{"compound": "the reaction Mo(N(CH3)2)3(NH)* + H* → Mo(N(CH3)2)2(NH)* + HN(CH3)2* on Mo/N-terminated β-Mo2N(001)", "method": "rev-vdW-DF2", "remark": "the saddle is only one stage's, and another may be higher; DFT didn't follow the whole path", "stretched Mo-N bond length in the TS geometry (bond breaking) [angstrom]": 2.16, "r(N···H) of the newly forming bond in the transition structure [angstrom]": 1.30, "ν‡ (magnitude of the imaginary frequency, fixed slab) [cm^-1]": 1245, "transition-state net Bader charge of the adsorbate [e]": -0.83, "ΔZPE‡ (forward) [eV]": 0.07}